LAK on r2SCAN geometries run on low-density amorphous structure of InGaZnO₄ at 4.75 grams per cubic centimetre, In atom (neighbours O at 2.11, 2.11, 2.15, 2.16 and 2.24 Å; nearest metal Zn at 2.92 Å; 2.5 Å from the defect) at interstitial H (charge 0; as H on metal; nearest metals In at 2.3 Å, In at 2.5 Å, In at 2.6 Å, Ga at 2.7 Å and In at 2.8 Å) (remark: a learned potential made the glass; the structure isn't a minimum in HSE06; the isotropic part lacks core polarization; this form is never the stable one in HSE06) finished: isotropic hyperfine constant A_iso of ¹¹⁵In = -118 MHz, principal ¹¹⁵In hyperfine coupling constant of least magnitude = -115 MHz, ¹¹⁵In hyperfine coupling tensor principal component (intermediate in magnitude) = -118 MHz, principal hyperfine parameter Aii of ¹¹⁵In (largest in magnitude) = -122 MHz
LAK on r2SCAN geometries run on amorphous indium-gallium oxide (1:5 In:Ga), In atom (neighbours O at 2.08, 2.10, 2.11, 2.23, 2.24 and 2.33 Å; nearest metal Ga at 2.96 Å; 3.99 Å from the defect) at an O vacancy holding one H (charge 0; as H on metal; the missing O was bonded to 3 Ga; nearest metals Ga at 1.6 Å, Ga at 1.9 Å, Ga at 2.3 Å, Ga at 3.4 Å and Ga at 3.6 Å) (remark: not checked against measurements; a learned potential made the glass; the isotropic part lacks core polarization; this form is never the stable one in HSE06) finished: isotropic hyperfine constant A_iso of ¹¹⁵In = 21.8 MHz, principal ¹¹⁵In hyperfine coupling constant of least magnitude = 21.3 MHz, ¹¹⁵In hyperfine coupling tensor principal component (intermediate in magnitude) = 21.6 MHz, principal hyperfine parameter Aii of ¹¹⁵In (largest in magnitude) = 22.4 MHz